First-principles data

r2SCAN meta-GGA predicts that the (111) surface of fluorite-type CoSi2 (Fm-3m) (18.6 Å film) has a vacuum work function of 5.3 eV. Experiment gives CoSi2 (Fm-3m) a work function of 4.4 eV.
DFT (PBE) gives neutral silicon on the carbon site in silicon carbide (I4/mmm) (32-atom supercell at +2% (001) epitaxial strain) an electronic density of states near the Fermi level (within about 0.4 eV) of 0.151 states/eV per atom.
HSE06@PBE gives a freestanding sheet of ordered W0.5Mo0.5SSe (Cm) (2 ML) (remark: doubtful) an electron affinity (EA) of 3.6 eV.
r2SCAN meta-GGA gives a NaCl-type tin monoselenide(110) slab (6.3 Å thick film) a ⟨dNN⟩ of 2.918 Å, a vertical distance between the film's topmost and bottommost nuclei of 4.081 Å and a separation of the closest pair of atoms of 2.888 Å.